{"compound": "ZnN4H8Br2", "space_group": "No. 12", "system": "neutral N-on-Br antisite defect (N_Br), 30-atom simulation cell", "method": "DFT-LDA", "theoretical ε(lowest unoccupied) − ε(highest occupied) [eV]": 0.822}
{"compound": "HfTi2VO8", "space_group": "No. 6", "method": "HSE06 hybrid DFT", "theoretical ε(lowest unoccupied) − ε(highest occupied) [eV]": 2.894, "largest atomic spin magnetic moment [μB]": 0.980}
{"compound": "Mg3ZnS4", "space_group": "No. 221", "system": "Ag at the Zn position (Ag_Zn), 1 out of 4", "method": "DFT (PBEsol)", "theoretical ε(lowest unoccupied) − ε(highest occupied) [eV]": 0.000}
{"compound": "RuAl2", "space_group": "No. 70", "system": "Zn at the Al position (Zn_Al), 1 out of 16", "method": "DFT (PBE)", "theoretical ε(lowest unoccupied) − ε(highest occupied) [eV]": 0.000}
{"compound": "carbon", "space_group": "No. 69", "method": "HSE06 hybrid DFT", "theoretical ε(lowest unoccupied) − ε(highest occupied) [eV]": 0.073}
{"compound": "CdZn3O4", "space_group": "No. 156", "system": "Al at the Zn position (Al_Zn) (site 2 of 3), Al doping level: 8.33%", "method": "RPBE", "theoretical ε(lowest unoccupied) − ε(highest occupied) [eV]": 0.000}
{"compound": "In7As2Sb5", "space_group": "No. 160", "system": "Pb at the In position (Pb_In) (site 4 of 7), Pb doping level: 4.76%", "method": "PBE+D3", "theoretical ε(lowest unoccupied) − ε(highest occupied) [eV]": 0.000}
{"compound": "Sb2SeTe2", "space_group": "No. 1", "system": "neutral missing Se atom (V_Se) (6-fold site), 30-atom simulation cell", "method": "rev-vdW-DF2", "theoretical ε(lowest unoccupied) − ε(highest occupied) [eV]": 0.000}
{"compound": "Ga16SbAs15", "space_group": "I-43m", "method": "DFT (PBE)", "theoretical ε(lowest unoccupied) − ε(highest occupied) [eV]": 0.069}
{"compound": "InGa5PAs5", "space_group": "No. 156", "system": "S at the As position (S_As) (site 4 of 5), 1 out of 15", "method": "DFT (PBE)", "theoretical ε(lowest unoccupied) − ε(highest occupied) [eV]": 0.000}
{"compound": "YScPt2Bi2", "space_group": "No. 115", "system": "Se at the Bi position (Se_Bi) (site 2 of 2), 1 out of 8", "method": "DFT (PBE)", "theoretical ε(lowest unoccupied) − ε(highest occupied) [eV]": 0.000}
{"compound": "SnGe9", "space_group": "No. 8", "system": "neutral missing Ge atom (V_Ge) (site 7 of 9), 30-atom simulation cell", "method": "DFT (PBE)", "theoretical ε(lowest unoccupied) − ε(highest occupied) [eV]": 0.000}
{"compound": "HfSi3O8", "space_group": "No. 10", "system": "N at the O position (N_O) (site 2 of 4), N doping level: 12.5%", "method": "HSE06 hybrid DFT", "theoretical ε(lowest unoccupied) − ε(highest occupied) [eV]": 1.000, "net spin magnetic moment per cell [μB]": 1, "largest atomic spin magnetic moment [μB]": 0.544}
{"compound": "TaNb3P4", "space_group": "No. 1", "method": "AM05", "theoretical ε(lowest unoccupied) − ε(highest occupied) [eV]": 0.000}
{"compound": "Ga8P3As2Sb3", "space_group": "Pm", "system": "Se substituting for Sb (site 3 of 3), 1 in 6", "method": "DFT (PBE)", "theoretical ε(lowest unoccupied) − ε(highest occupied) [eV]": 0.000}
{"compound": "Hg3Zn3Se3Te2S", "space_group": "No. 157", "system": "neutral Hg self-interstitial (Hg_i), 36-atom simulation cell", "method": "DFT (PBE)", "theoretical ε(lowest unoccupied) − ε(highest occupied) [eV]": 0.126}
{"compound": "SrB4S7", "space_group": "No. 31", "system": "As at the S position (As_S) (site 4 of 4), As doping level: 7.14%", "method": "HSE06@PBE", "theoretical ε(lowest unoccupied) − ε(highest occupied) [eV]": 1.469, "net spin magnetic moment per cell [μB]": 1, "largest atomic spin magnetic moment [μB]": 0.282}
{"compound": "HgTe", "space_group": "F-43m", "system": "Bi substituting for Te, 25% Bi", "method": "WC", "theoretical ε(lowest unoccupied) − ε(highest occupied) [eV]": 0.000}
{"compound": "anti-Ruddlesden-Popper Sr4Sb2O", "system": "Bi at the Sr position (Bi_Sr) (14-fold site), Bi doping level: 5%", "method": "HSE06 hybrid DFT", "remark": "doubtful: the k-mesh, or the interpolation on it, may be too coarse", "theoretical ε(lowest unoccupied) − ε(highest occupied) [eV]": 0.108, "net spin magnetic moment per cell [μB]": 1, "largest atomic spin magnetic moment [μB]": 0.153}
{"compound": "Si5C3", "space_group": "P-43m", "system": "Mn substituting for Si (next to 4 Si), 1 in 20", "method": "HSE06 hybrid DFT", "remark": "doubtful: the moment doesn't fit the electron count, so bands are partly filled on this k-mesh", "theoretical ε(lowest unoccupied) − ε(highest occupied) [eV]": 0.000, "net spin magnetic moment per cell [μB]": 2.251, "largest atomic spin magnetic moment [μB]": 2.816}
{"compound": "WMoSe4", "space_group": "P-6m2", "system": "V substituting for Mo, under -1.2% of biaxial strain in the (0001) plane, 1 in 4", "method": "DFT-LDA", "theoretical ε(lowest unoccupied) − ε(highest occupied) [eV]": 0.000}
{"compound": "lead metagermanate", "space_group": "No. 161", "system": "neutral Ge-on-Pb antisite defect (Ge_Pb), 30-atom simulation cell", "method": "TPSS", "theoretical ε(lowest unoccupied) − ε(highest occupied) [eV]": 0.000}
{"compound": "germanium disulfide", "space_group": "No. 137", "system": "neutral missing Ge atom (V_Ge), 24-atom simulation cell", "method": "revPBE+D3(BJ)", "theoretical ε(lowest unoccupied) − ε(highest occupied) [eV]": 0.052}
{"compound": "Ga2NAs", "space_group": "P-4m2", "system": "neutral N interstitial, 32-atom cell", "method": "PBE+D3(BJ)", "theoretical ε(lowest unoccupied) − ε(highest occupied) [eV]": 0.000}